When the initial uptake of tricarbonyl(trimethylenemethane)ruthenium after the inhibitor acetylacetone (enol) (100 Pa; a layer with a one-molecule gap in each cell wherever it stays) on bare W(110) surface relative to amorphous SiO2 with 4.1 OH nm⁻² (P_prec = 10 Pa) is calculated with transition-state theory on r2SCAN+rVV10 (no better than guessing on published processes) (remark: this method missed its lab check on sticking probabilities; first steps on ideal surfaces, not a film's selectivity; one patch of a glass that a learned potential made; the limits are for a further step that takes 1 s or no time; the reference surface relaxed to a lower form; the slab has a lower form; this approach missed its lab check on selectivity; uptake on W(110) may be too high), the lower limit of log10 of the uptake rate on W(110) over that on SiO2 (250 °C) is 7.3, the lower limit of log10 of the uptake rate on W(110) over that on SiO2 (350 °C) is 7.0, the upper limit of log10 of the uptake rate on W(110) over that on SiO2 (250 °C) is 8.8 and the upper limit of log10 of the uptake rate on W(110) over that on SiO2 (350 °C) is 10.3.